First-principles data

- hydroxylated α-Al2O3(0001), with 15.3 bridging OH per nm², Al atom (bonded to 3 Br, and to 3 O of the surface) of intact adsorbed AlBr3, coverage 0.73 per nm²: HSE06 ΔSCF on r²SCAN+rVV10 geometries (remark: its lab check passed, but had no case like this; its calibration, in a metal, may not carry over) Al 2p3/2 XPS peak position on a binding-energy scale zeroed at the adsorbate-free surface's vacuum level and calibrated with one measured line 78.72 eV